DFT results

tantalum mononitride (P-62m, no. 189), In solute, rich limits from the elemental reference phases or the onset of spontaneous vacancy formation, neglecting secondary compound phases by RPBE on r2SCAN geometries (remark: the same calculation in r2SCAN missed its lab check; may not be converged with the cell's size; this route is in doubt) -> equilibrium activation energy for diffusion by the Ta vacancy mechanism, relative to its most stable site (Ta-rich limit) 6.60 eV, activation energy for Ta-vacancy-mediated diffusion at equilibrium under N-rich conditions, referenced to the most stable site 4.63 eV
tantalum hemicarbide (P-3m1, no. 164), Zr solute, rich limits from the elemental reference phases or the onset of spontaneous vacancy formation, neglecting secondary compound phases by RPBE on r2SCAN geometries (remark: the same calculation in r2SCAN missed its lab check) -> equilibrium activation energy for diffusion by the Ta vacancy mechanism, relative to its most stable site (Ta-rich limit) 8.27 eV, activation energy for Ta-vacancy-mediated diffusion at equilibrium under C-rich conditions, referenced to the most stable site 7.28 eV